First-principles data

| formula | space group | system | method | remark | result |
|---|---|---|---|---|---|
| K2NiF4-type SnBa2O4 | - | - | HSE06 on r²SCAN+rVV10 geometries | - | computed electronic band gap 4.5 eV |
| amorphous HfO2 with 6.7 OH per nm² | - | HfCl4 adsorbed on a full inhibitor layer of trimethoxy(phenyl)silane (bound by SiPh(OMe)3 + H* → SiC8H11O2* + CH4O; 2.5 per nm²), 1.19 nm² cell | r²SCAN+rVV10 | one patch of a glass that a learned potential made | minimum interatomic distance between Hf of the adsorbed molecule and O of the inhibitor layer 2.30 Å; precursor Hf height above the top non-hydrogen atom of the undisturbed layer -0.4 Å; Q_Bader(adsorbate) -0.08 e |
| (001) surface of SnF4 | - | reaction Sn* + 4 F* + 2 Al(CH3)3(g) → Sn vacancy + SnF2(CH3)2(g) + 2 AlF(CH3)2(g) at a top Sn atom (originally bonded to 6 F), lateral cell area of 1.65 nm² | ωB97M-V//r²SCAN+rVV10 | r2SCAN+rVV10 missed its lab check on which materials etch | overall ΔE per removed atom 0.94 eV |
| *CH3CHCH2 → *CH3CHCH + *H on CoSi2(111) (Si-terminated) | - | - | rev-vdW-DF2 | this method missed its lab check; the saddle has no imaginary mode on a rigid slab | E_a from the adsorbed reactant 0.68 eV; TS energy vs. gas-phase reactant 0.03 eV |
| Ca2LiGe3 | Pnnm | r2SCAN cell and atomic positions, with b > a > c | LAK | - | Fermi velocity averaged over the Fermi surface 6.30 ×10⁵ m/s |
| second transition state in the aqueous cleavage of the Si-C bond of SiF3-CH3 (a cluster model of a low-k organosilicate) by acid hydrolysis with H3O⁺ | - | 3 further explicit waters, etchant at 1 mol/L, associative path; at this point: Si-O forms and H transfer | B3LYP-D4/C-PCM | - | internuclear distance of the scissile Si–C bond to the leaving group 1.864 Å; imaginary frequency (absolute value) 73 cm^-1; interatomic distance r(Si-O) for the developing bond 2.699 Å; angle between the forming bond and the leaving-group bond 78 degrees |
| Lu-doped wurtzite Al0.75Sc0.25N with Lu on 12.5% of cation sites | - | no applied stress, one SQS realization with cell contents Al30Sc12Lu6N48 | r²SCAN | the same calculation in r2SCAN+rVV10 missed its lab check | ε_∞,⊥ 5.05; high-frequency dielectric constant parallel to the c axis 5.30 |
| Cu2O(100) with 5.6 bridging OH per nm² (a model of copper's native oxide) | - | (benzene)(1,3-cyclohexadiene)ruthenium adsorbed, 1.43 nm² cell | optB88-vdW//r²SCAN+rVV10 | not checked against measurements | adsorption energy for molecular (undissociated) adsorption, negative if favorable -0.97 eV |
| antipolar orthorhombic Pbca ZrO2 with a silicon cation fraction of 6.25% | - | in-plane cell vectors of the polar phase's (001) plane scaled by -3% biaxial strain, own orientation of lowest energy, one special quasi-random Zr30Si2O64 cell | LDA | not checked against measurements | min(a_pc, b_pc, c_pc) 4.854 Å; median of the three pseudocubic lattice parameters 5.080 Å; longest pseudocubic lattice parameter 5.201 Å |
| aqueous-phase silicon–nitrogen bond hydrolysis assisted by NH3 in silicon nitride modeled as the SiF3-N(SiH3)2 cluster | - | plus 3 explicit H2O, etchant conc. 1 M, proceeding associatively on a path other than the lowest found | PBE0-D3(BJ)/SMD//B3LYP-D4 | this method missed its lab check; ωB97M-V's Si-N barriers are far below those from measured etch rates | Δ‡G at 25 °C (greatest increase from the reactants or any preceding local minimum) 50.1 kJ/mol |
| freestanding (001)-oriented monoclinic Hf0.5Zr0.5O2 (P21/c) thin film with a thickness of 6 cation layers | - | ordering: alternating Hf/Zr planes, surface substitution: O → NH, 2 per face per cell, cell area: 27 Å² | r²SCAN on r²SCAN+rVV10 geometries | not checked against measurements; sensitive to the arrangement of H | unsigned vacuum potential jump ΔV_vac between opposite faces 0.42 eV |
| reaction Ni(iPr-amd)2(g) + 2 SiH4(g) → NiSi2(s) + 2 CH3CH(CH3)NCHCH3(g) + 2/3 CH3CHCH2(g) + 2 CH3CN(g) + 5 H2(g) | - | iPr-amd: N,N'-diisopropylacetamidinate | rev-vdW-DF2 | this method missed its lab check, putting depositions too far uphill | reaction energy without zero-point or thermal corrections 1.31 eV; reaction free energy ΔG(T = 200 °C, p_i = 1 bar for each gas) -4.10 eV; reaction free energy ΔG(T = 300 °C, p_i = 1 bar for each gas) -5.08 eV; reaction free energy ΔG(T = 400 °C, p_i = 1 bar for each gas) -6.06 eV |